Computed values

Compound	Space group	Theory	Re ε_r at 633 nm wavelength	Imaginary part of the dielectric function at 633 nm
Hf6RhTe2	P-62m	DFT-r2SCAN	-1.3	21
PdAs4	P21/c	DFT-r2SCAN	6.5	13
AgGa4In	C2/m	DFT-r2SCAN	-35	29
CuIn5	P4/mmm	DFT-r2SCAN	-39	19
Mg24Tm5	I-43m	DFT-r2SCAN	-19	16
La3Rh8Au	R-3m	DFT-r2SCAN	-11	29
Cu5MgPd6	Immm	DFT-r2SCAN	-8.9	21
As2La2NiPd	P-6m2	DFT-r2SCAN	9.3	17
Ag2LaMg10	Fmmm	DFT-r2SCAN	-19	17
Ba3Ag2Si2	C2/m	DFT-r2SCAN	3.1	14
Au2InSrZn	I-4m2	DFT-r2SCAN	-14	16
SrCu2Ag	R3m	DFT-r2SCAN	-8.2	5.7
Cu2IrMg4	R-3m	DFT-r2SCAN	-3.2	18
AsN2U2	P-3m1	DFT-r2SCAN	12	15
SiTa2	Pnma	DFT-r2SCAN	4.3	24
Ga6TiZr	P4/mmm	DFT-r2SCAN	-1.9	18
AuBaGaSr	Amm2	DFT-r2SCAN	-2.4	9.0
Mo2NbW3	Imma	DFT-r2SCAN	-1.6	26
TiZn3	P63/mmc	DFT-r2SCAN	1.4	15
Ga4LaPd2Ru	R-3m	DFT-r2SCAN	2.8	17
Mg4IrPd2	R-3m	DFT-r2SCAN	-11	17
Bi3LaPd12	P4/mmm	DFT-r2SCAN	0.13	30
C36 NbZn2	P63/mmc	DFT-r2SCAN	-0.82	20
Ba3P4Pd4	C2/m	DFT-r2SCAN	1.9	7.3